First-principles data

| crystal | case | theory | remark | result |
|---|---|---|---|---|
| a shorted capacitor of wurtzite AlN (0001) between Pt(111) electrodes | 8 cation planes thick, fcc Pt strained to fit the film, abrupt single-domain model, with 1/3 N removed for each outermost cation at its top interface, polarized toward the top interface | r2SCAN+rVV10 | the same calculation in HSE06 missed its lab check; an electrode reconstructed | electron barrier (interface that the polarization points away from) 3.41 eV; electron barrier (interface that the polarization points toward) 1.41 eV; hole barrier (interface that the polarization points away from) 1.46 eV; hole barrier (interface that the polarization points toward) 3.46 eV |
| tetragonal-phase (P4mm) PbZr0.5Ti0.5O3(001) with SrO-terminated SrVO3(001) top and bottom contacts shorted together | cation-plane thickness 17, (Zr,Ti)O2 terminations, ordered Zr-Ti alloy, cubic SrVO3 perovskite electrodes strained to the film, idealized abrupt single-domain model | spin-polarized r2SCAN+rVV10 on geometries relaxed without spin | the same calculation in HSE06 missed its lab check; sensitive to spin; carriers spilled into the film in r2SCAN+rVV10, so barriers and fields reflect a pinned band edge, not the interface | electron barrier (interface that the polarization points away from) 1.77 eV; electron barrier (interface that the polarization points toward) -0.34 eV; hole barrier (interface that the polarization points away from) 1.07 eV; hole barrier (interface that the polarization points toward) 3.18 eV |
| shorted FeCAP made of (001)-oriented Pca21 HfO2 and W(110) electrodes | 8 cation planes thick, bcc W strained to fit the film, abrupt single-domain model, polarization counted from cubic fluorite, with 1/2 O added and 1/2 H added for each outermost cation at its top interface, polarized toward the top interface | RPBE on r2SCAN+rVV10 geometries | the same calculation in HSE06 missed its lab check | electron barrier (interface that the polarization points away from) 1.67 eV; electron barrier (interface that the polarization points toward) 1.93 eV; hole barrier (interface that the polarization points away from) 2.90 eV; hole barrier (interface that the polarization points toward) 2.63 eV |
| shorted FeCAP made of (001)-oriented Pca21 Hf0.5Zr0.5O2 and W(110) electrodes | 8 cation planes thick, ordered alloy, bcc W strained to fit the film, abrupt single-domain model, polarization counted from cubic fluorite, with Sr in place of all the outermost cations and 1 O removed for each outermost cation at its top interface, polarized away from the top interface | PBEsol on r2SCAN+rVV10 geometries | the same calculation in HSE06 missed its lab check | electron barrier (interface that the polarization points away from) 0.84 eV; electron barrier (interface that the polarization points toward) 1.79 eV; hole barrier (interface that the polarization points away from) 3.21 eV; hole barrier (interface that the polarization points toward) 2.26 eV |
| a shorted capacitor of polar (Pca21) ZrO2 (001) between RhAl(110) electrodes | 8 cation planes thick, CsCl-type RhAl strained to fit the film, abrupt single-domain model, polarization counted from cubic fluorite | LDA on r2SCAN+rVV10 geometries | the same calculation in HSE06 missed its lab check | electron barrier (interface that the polarization points toward) 1.73 eV |
| shorted metal-ferroelectric-metal structure of Pca2_1 Hf0.5Zr0.5O2(001) with Ti-terminated TiN(111) as top and bottom electrodes | 8 cation planes thick, ordered alloy, rock-salt TiN strained to fit the film, abrupt single-domain model, polarization counted from cubic fluorite, with V in place of all the outermost cations and 1/2 O added for each outermost cation at its top interface, polarized toward the top interface | HSE06 band edges on the r2SCAN+rVV10 line-up | this method missed its lab check; sensitive to spin | electron barrier (interface that the polarization points away from) 1.47 eV; electron barrier (interface that the polarization points toward) 2.33 eV; hole barrier (interface that the polarization points away from) 4.32 eV; hole barrier (interface that the polarization points toward) 3.46 eV |
| hexagonal wurtzite AlN(0001) slab between the Ti-terminated (111) surfaces of two TiN electrodes shorted together | 8 cation planes thick, rock-salt TiN strained to fit the film, abrupt single-domain model, with 1/3 N removed for each outermost cation at its top interface, polarized toward the top interface | RPBE on r2SCAN+rVV10 geometries | the same calculation in HSE06 missed its lab check; sensitive to spin | electron barrier (interface that the polarization points away from) 1.85 eV; electron barrier (interface that the polarization points toward) 1.61 eV; hole barrier (interface that the polarization points away from) 2.48 eV; hole barrier (interface that the polarization points toward) 2.73 eV |
| polar orthorhombic Hf0.5Zr0.5O2(111) thin film (space group Pca2_1) with rhodium (111) top and bottom electrodes shorted together | 6 cation planes thick, ordered alloy, fcc Rh strained to fit the film, abrupt single-domain model, polarization counted from cubic fluorite, with 1/2 O added and 1/2 H added for each outermost cation at its top interface, polarized away from the top interface | RPBE on r2SCAN+rVV10 geometries | the same calculation in HSE06 missed its lab check | electron barrier (interface that the polarization points away from) 2.05 eV; electron barrier (interface that the polarization points toward) 1.99 eV; hole barrier (interface that the polarization points away from) 2.10 eV; hole barrier (interface that the polarization points toward) 2.16 eV |